First-principles data

compound	symmetry	system	theory	formation energy per atom [eV/atom]
Hf₂MoTe₂	I4/mmm	-	r²SCAN+rVV10	-0.63
NaCu3HfTiO6	P6322	-	DFT (r2SCAN)	-2.20
AlCu₂O₂	P3̄m1	-	DFT (r2SCAN)	-1.72
PaGe	C2/m	no spin	DFT (r2SCAN)	-0.45